With optB86b-vdW on r2SCAN geometries, we obtain for Cr hopping between interstitial positions in Ni1 Si1 [#62] (cell setting with b < a < c) a m_Cr, lowest-energy state of 0.68 μ_B. Calculations on Cr hopping between interstitial positions in B2 Nb1 [#191] with r2SCAN yield a m_Cr, lowest-energy state of 0 μ_B, a relaxation volume in the lowest-energy state of 19.3 Å³ and a shortest Cr–B interatomic distance in the most stable configuration of 1.95 angstrom. With RPBE on r2SCAN geometries, we obtain for Cr diffusing by the vacancy mechanism in Si3 Ti5 [#193] (on the Ti sublattice, in a pair with one Ti vacancy) a local magnetic moment on Cr in the transition state of 2.76 μ_B. With RPBE on r2SCAN geometries, we obtain for Cr migration by the interstitial mechanism in V2AlC [P63/mmc] a m_Cr, lowest-energy state of 0.44 μ_B. With r2SCAN, we obtain for Cr hopping between interstitial positions in Ti [#194] a local magnetic moment on Cr in the transition state of 0 μ_B, a relaxation volume at the saddle point of 13.6 Å³ and a shortest Cr–Ti separation in the transition-state geometry of 2.23 angstrom. With RPBE on r2SCAN geometries, we obtain for W-site Cr (Cr_W) in C1 W2 [#162] a local magnetic moment on Cr of 1.62 μ_B. With RPBE on r2SCAN geometries, we obtain for Cr diffusing by the vacancy mechanism in Al3 Ti1 [#139] (from substitutional Cr on the Al sublattice plus an Al vacancy, the most stable pair having Cr on an Ti site) a m_Cr, lowest-energy state of 2.26 μ_B.